clean Co(0001) surface, surface Co atom (bonded to 9 Co, and to Cl of the adsorbate; level with the adsorbate-free surface's top heavy atom; one of 6 alike) beside reacted GaCl3 (split into ClGa (on Co) and 2 × Cl (on Co)), adsorbate coverage of 1.19 per nm² / r2SCAN+rVV10 (remark: other products may be lower) / minimum Co–Co bond length 2.40 Å / longest Co-Co bond distance 2.52 Å / Co–Cl bond length to the adsorbate 2.32 Å